Formula, Symmetry, System, Theory, Result
cubic ReTa, Pm-3m, in the unit cell of TaMn, vdW-DF3-opt2, density of states within about 0.2 eV of the Fermi level 0.224 states/eV per atom; mean Fermi velocity 10.07 10⁵ m/s
WMoCuPt, Pmmm, -, PBEsol, bulk modulus 272 GPa